With r2SCAN meta-GGA, we obtain for K2NaGeF8 (space group P-1) a quadrupole coupling size (Na) of 3.71 MHz, a highest NQR line (Na) of 2.02 MHz, a field gradient Vzz (Ge) of 2.55 ×10²¹ V/m², a field gradient's asymmetry (Ge) of 0.27, a quadrupole coupling size (Ge) of 12.1 MHz and a highest NQR line (Ge) of 2.00 MHz. With r²SCAN+rVV10, we obtain for InCaAs (space group P4/nmm) a quadrupole coupling size (In) of 390 MHz, a highest NQR line (In) of 65.0 MHz, a field gradient Vzz (As) of 9.80 ×10²¹ V/m², a field gradient's asymmetry (As) of 0.00, a quadrupole coupling size (As) of 73.7 MHz and a highest NQR line (As) of 36.8 MHz. Calculations on MgSbF₅ (space group P2₁/c) with r2SCAN meta-GGA yield a quadrupole coupling size (Sb) of 308 MHz and a highest NQR line (Sb) of 92.4 MHz. With r2SCAN meta-GGA, we obtain for TiTaPd4 (space group P4/mmm) a quadrupole coupling size (Ta) of 86.5 MHz and a highest NQR line (Ta) of 18.5 MHz. With r²SCAN+U+rVV10, we obtain for VSnTlI₆ (space group P312) a quadrupole coupling size (V) of 0.068 MHz, a highest NQR line (V) of 0.015 MHz, a field gradient Vzz (I) of -34.5 ×10²¹ V/m², a field gradient's asymmetry (I) of 0.70, a quadrupole coupling size (I) of 575 MHz and a highest NQR line (I) of 160 MHz. With r²SCAN+rVV10, we obtain for FeMnNiS₃ (space group P2₁/m) a quadrupole coupling size (Mn) of 13.3 MHz, a highest NQR line (Mn) of 3.96 MHz, a field gradient Vzz (Fe) of -6.37 ×10²¹ V/m² and a field gradient's asymmetry (Fe) of 0.24. With r2SCAN meta-GGA, we obtain for NiAsP (space group P21/c) a quadrupole coupling size (As) of 45.7 MHz, a highest NQR line (As) of 23.3 MHz, a field gradient Vzz (P) of 3.42 ×10²¹ V/m² and a field gradient's asymmetry (P) of 0.06. With r2SCAN meta-GGA, we obtain for WInLaO₆ (space group P-31c) a quadrupole coupling size (O) of 1.13 MHz and a highest NQR line (O) of 0.303 MHz. Calculations on Sn₄In₂Ir₄Ba (space group I-42m) with r2SCAN meta-GGA yield a quadrupole coupling size (In) of 414 MHz, a highest NQR line (In) of 67.1 MHz, a field gradient Vzz (Sn) of -30.5 ×10²¹ V/m² and a field gradient's asymmetry (Sn) of 0.11. With r2SCAN meta-GGA, we obtain for CuNiHf₄P₂ (space group Pm) a quadrupole coupling size (Cu) of 17.4 MHz and a highest NQR line (Cu) of 9.80 MHz. With r2SCAN meta-GGA, we obtain for LuBi2O4I (space group P4/mmm) a quadrupole coupling size (Bi) of 227 MHz, a highest NQR line (Bi) of 37.9 MHz, a field gradient Vzz (O) of 5.95 ×10²¹ V/m², a field gradient's asymmetry (O) of 0.82, a quadrupole coupling size (O) of 3.68 MHz and a highest NQR line (O) of 1.00 MHz. Calculations on Bi₃InBa (space group Pmn2₁) with r²SCAN+rVV10 yield a quadrupole coupling size (In) of 80.6 MHz and a highest NQR line (In) of 13.2 MHz. With r2SCAN meta-GGA, we obtain for Ga₂InPd₂La (space group P-3m1) a quadrupole coupling size (Pd) of 9.77 MHz, a highest NQR line (Pd) of 2.93 MHz, a field gradient Vzz (In) of 4.68 ×10²¹ V/m², a field gradient's asymmetry (In) of 0.00, a quadrupole coupling size (In) of 87.3 MHz and a highest NQR line (In) of 14.5 MHz. With r²SCAN+U, we obtain for SnNpTlCl₆ (space group P-31c) a quadrupole coupling size (Cl) of 9.67 MHz and a highest NQR line (Cl) of 5.16 MHz. With r2SCAN meta-GGA, we obtain for AlGa₂Fe₆ (space group C2/m) a quadrupole coupling size (Al) of 7.28 MHz and a highest NQR line (Al) of 2.16 MHz. Calculations on TiBiAcO₆ (space group P-31c) with r2SCAN meta-GGA yield a quadrupole coupling size (O) of 4.54 MHz and a highest NQR line (O) of 1.34 MHz. Calculations on Mo2Ni8Pd (space group C2/m) with r2SCAN meta-GGA yield a quadrupole coupling size (Pd) of 28.8 MHz and a highest NQR line (Pd) of 7.70 MHz. Calculations on Y3MnIn3Ge2 (space group P-62m) with r2SCAN meta-GGA yield a quadrupole coupling size (Ge) of 46.1 MHz and a highest NQR line (Ge) of 7.68 MHz. Calculations on Sn₄Au₄Zr₂Hf (space group I-42m) with r2SCAN meta-GGA yield a quadrupole coupling size (Zr) of 1.66 MHz and a highest NQR line (Zr) of 0.499 MHz. Calculations on Al₂SrGe₂ (space group I4/mmm) with r2SCAN meta-GGA yield a quadrupole coupling size (Al) of 0.966 MHz, a highest NQR line (Al) of 0.290 MHz, a field gradient Vzz (Ge) of 2.04 ×10²¹ V/m², a field gradient's asymmetry (Ge) of 0.00, a quadrupole coupling size (Ge) of 9.66 MHz and a highest NQR line (Ge) of 1.61 MHz. Calculations on Pd₇Ge₂Sb (space group I4/mmm) with r2SCAN meta-GGA yield a quadrupole coupling size (Sb) of 8.16 MHz and a highest NQR line (Sb) of 2.45 MHz. With r²SCAN+rVV10, we obtain for C₆H₈ClNO₃ (space group P2₁/c) a quadrupole coupling size (Cl) of 5.61 MHz and a highest NQR line (Cl) of 3.14 MHz. Calculations on YNpO₆H₂ (space group P-1) with r2SCAN meta-GGA yield a quadrupole coupling size (H) of 0.279 MHz and a highest NQR line (H) of 0.213 MHz. With r2SCAN meta-GGA, we obtain for Zn₂ZrHf (space group P4/mmm) a quadrupole coupling size (Zr) of 3.31 MHz, a highest NQR line (Zr) of 0.994 MHz and a field gradient Vzz (Zn) of 0.01 ×10²¹ V/m².